Calculated properties

Formula	Space group	System	Functional	Remark	Result
IrCo2Al intermetallic	P4/mmm	(110) face, 7.4 Å film	LDA	-	net moment 0.30 μB/atom
hafnium tantalum germanide HfTa2Ge2	P4/mbm	Ga-on-Ge substitution, 1 in 12	HSE06	-	density of states within about 0.4 eV of the Fermi level 0.204 states/eV per atom
cesium lead thallium bromide CsPbTlBr6	P312	(11-20) face, 3.8 Å film	r²SCAN+rVV10	-	ionization energy 6.70 eV
6R-TaS2	-	-	vdW-DF-cx	-	density of states within about 0.4 eV of the Fermi level 0.521 states/eV per atom
As3 Cu1 O8	C2/m	Ni-on-Cu substitution, 1 in 4	GGA-PBEsol	-	lattice constant a 8.082 Å; lattice constant b 5.427 Å; lattice constant c 6.531 Å; mean distance from the doped site to its 2 nearest neighbours 1.946 Å; change in volume per atom -8.952 %
Bi3 Si1 Te4 Y8	R-3m	neutral Y antisite on the Te site (site 1 of 2), 32-atom cell, from the pure elements	HSE06	doubtful: it includes the strain energy of another functional's geometry	defect formation energy 5.51 eV
In2GaAl3P6	Pm	Ge substituting for In (site 2 of 2), 1 in 4	r²SCAN	doubtful	net spin moment of the cell 0.111 μB; largest spin moment on one atom 0.019 μB
Sc2IrPtIn4 intermetallic	Amm2	neutral vacancy on the Sc sublattice (next to 2 Pt), 24-atom cell	vdW-DF-cx	-	density of states within about 0.4 eV of the Fermi level 0.488 states/eV per atom
rubidium mercury tin iodide Rb2Hg2SnI4	I4/mmm	(101) face, 12.5 Å film	HSE06	-	electron affinity 3.84 eV
copper hafnium zirconium arsenide Cu6HfZr2As6	P-31m	-	r²SCAN	-	density 7.730 g/cm³; mean distance to the nearest neighbour 2.466 Å; lattice constant a 6.825 Å; lattice constant c 6.346 Å; mean distance from Hf to its 6 nearest neighbours 2.745 Å; mean distance from Zr to its 6 nearest neighbours 2.768 Å
Mg5GaSn intermetallic	P4/mmm	-	HISS	doubtful	density of states within about 0.4 eV of the Fermi level 0.216 states/eV per atom
Sc4 Si1 Te3	P2/c	-	r²SCAN+SOC	-	density of states within about 0.4 eV of the Fermi level 0.450 states/eV per atom